Computed values

## CsCl-type CaPd in No. 221, r2SCAN structure
r2SCAN + spin-orbit coupling + Boltzmann transport with a constant mean free path results
remark: the same calculation in r2SCAN missed its lab check
apparent carrier density from the size of the mean Hall coefficient at 295 K: 5.76 ×10²² cm⁻³
Hall mobility at 295 K per nm of mean free path: 0.634 cm²/(V s)

## CF on the (111) surface of rhodium
RPBE//rev-vdW-DF2 results
remark: the same calculation in rev-vdW-DF2 missed its lab check
formation energy (against CH4(g), HF(g) and H2(g)): 1.61 eV

## transition state for the gas-phase ligand-exchange reaction IrF6 + Al(C2H5)3 → Ir(C2H5)F5 + Al(C2H5)2F, quartet path, step 1 of 2
ωB97X-D3(BJ) results
magnitude of the imaginary frequency: 88 cm-1
F-Al distance (additional bond between the two reactants): 2.54 Å
F-Al Mayer bond order (additional bond between the two reactants): 0.15
total Hirshfeld charge on the first reactant's atoms: -0.35 e
net spin population on the first reactant's atoms: 2.00

## amorphous In-Ga-Zn oxide (In:Ga:Zn = 2:2:1), Ga atom (bonded to 4 O; 3.09 Å from the defect) at interstitial H (charge -1; as a hydroxyl; nearest metals Zn at 2.4 Å, In at 2.7 Å, In at 2.8 Å, Ga at 2.9 Å and In at 3.1 Å)
DFT-r2SCAN results
remark: such values missed their lab check; a learned potential made the glass; metals trap two of the electrons, and in HSE06 such forms are almost never as stable as charge +1
quadrupole coupling C_Q of ⁷¹Ga: 19.2 MHz
field-gradient asymmetry η: 0.54